β-Si3N4, Mg at the Si position, charge -1, Cs symmetry, local vibrational mode: the highest of 3, mostly of atoms other than the defect's Mg; r²SCAN; harm. freq.: 1215 cm⁻¹
monoclinic P21/c ZrO2 with 6.25% cation-site La doping and 1.56% of O sites vacant for charge compensation, clamped to the polar phase's (001) plane at 0% biaxial strain, in its own lowest orientation, one quasi-random Zr30La2O63 cell; GGA-PBEsol (remark: not checked against measurements); mean static k value at fixed strain: 21.4; out-of-plane static dielectric constant (constant strain, long axis parallel to the film normal, twofold axis perpendicular to it): 17.9; mean optical dielectric constant: 5.30; lowest principal clamped static permittivity ε^S: 17.7; intermediate principal component of the static permittivity tensor (clamped): 22.9; largest principal low-frequency dielectric constant, clamped (fixed strain): 23.7